Crystal  Space group  System  Theory  Result
CaMgIn2  Fm-3m, No. 225  -  r2SCAN meta-GGA  frequency of the lowest Γ-point optical mode (negative values denote imaginary frequencies) 78.32 1/cm
RuGa2Al6  P-62m, No. 189  -  GGA-PBEsol  frequency of the lowest Γ-point optical mode (negative values denote imaginary frequencies) 92.08 1/cm; ρ_ph(300 K) in the ab plane 25.58 micro-ohm cm; e-ph resistivity at 300 K (I ∥ c) 8.909 micro-ohm cm; electron-phonon coupling parameter 0.414; electron MFP at 300 K 9.850 nm
Zn2SnSiAs4  I-42m, No. 121  -0.8% biaxial strain in the (001) plane  HSE06 hybrid DFT  frequency of the lowest Γ-point optical mode (negative values denote imaginary frequencies) 71.01 1/cm
Cu5Pd  R32  -  r2SCAN meta-GGA  frequency of the lowest Γ-point optical mode (negative values denote imaginary frequencies) 95.08 1/cm
Sr2PdCu  R3m  -3% biaxial strain in the (11-20) plane, other dimensions held  CHGNet 0.3.0 (machine-learned potential)  frequency of the lowest Γ-point optical mode (negative values denote imaginary frequencies) 48.89 1/cm
LaAgTe  P4/nmm, No. 129  +1.5% uniaxial strain along [100]  GGA-PBEsol  frequency of the lowest Γ-point optical mode (negative values denote imaginary frequencies) 32.49 1/cm
Ti3Cu2  I4/mmm, No. 139  -  GGA-PBEsol  frequency of the lowest Γ-point optical mode (negative values denote imaginary frequencies) 153.5 1/cm
Ni2Al  I4/mcm, No. 140  at 8 GPa  r2SCAN meta-GGA  frequency of the lowest Γ-point optical mode (negative values denote imaginary frequencies) -51.27 1/cm
MgHg2Zn2Se5  I-4m2, No. 119  -  MACE-MPA-0 (machine-learned potential)  frequency of the lowest Γ-point optical mode (negative values denote imaginary frequencies) 21.99 1/cm
Nb3WB4  Cm  -  PET-OMat-S (machine-learned potential)  frequency of the lowest Γ-point optical mode (negative values denote imaginary frequencies) 161.0 1/cm
chalcopyrite CdGeAs2  I-42d  at 2 GPa  GGA-PBEsol  frequency of the lowest Γ-point optical mode (negative values denote imaginary frequencies) 36.82 1/cm
Ba2ZnF6  P-3m1, No. 164  -0.75% uniaxial strain along [0001]  GGA-PBEsol  frequency of the lowest Γ-point optical mode (negative values denote imaginary frequencies) -69.20 1/cm; average high-frequency dielectric constant 2.775; n_∞ (orientational average) 1.666; n_e − n_o -0.001